* Be₄BAs (I4₁/amd, #141): r²SCAN calculated band-gap energy 0.0 eV
* Y₂NbBe₄S (P3m1, #156): HSE06 calculated band-gap energy 0.0 eV